Task: estimate the DFT (r2SCAN) result for VCoSi [F-43m] ((001) biaxial strain, ε_∥ = +2.4%, ε_⊥ = 0).
Answer: softest optical mode frequency at q = 0 (negative if unstable) 275.7 1/cm

Q: What does r²SCAN+rVV10 give for SrGe2I6 [C2/m] (remark: doubtful)?
A: The hole effective mass (harmonic mean over directions) is 1.132 m_0.

Q: What does LAK give for ScPdSn [P63mc] (remark: doubtful)?
A: The density of electronic states g(E) within roughly 0.2 eV on either side of the Fermi level is 0.717 states/eV per atom.

Q: What does DFT (r2SCAN) give for ScWB2 [Amm2]?
A: The average volume per atom is 11 Å³/atom.